Computed values

r2SCAN+U gives monoclinic NaCuGaF₆ (space group C2/c, No. 15) an absolute difference between majority- and minority-spin VBM energies of 0.54 eV and a spin splitting between the conduction band edges of 2.35 eV. r2SCAN+U gives monoclinic CuIn₂F₈ (space group C2/m, No. 12) a nearest-neighbour bond length d(Cu–F) of 1.85 angstrom and a nearest-neighbour bond length d(In–F) of 2.06 angstrom. DFT (r2SCAN) gives orthorhombic Ca₅YAu₆ (space group Immm, No. 71) a calculated bandgap energy of 0.00 eV. DFT (r2SCAN) gives hexagonal NaRh₆Si₄ (space group P6̄m2, No. 187) a L* value of 77, a CIELAB a* of -2, a CIELAB b* of 1 and a chroma in the CIE L*a*b* colour space of 2.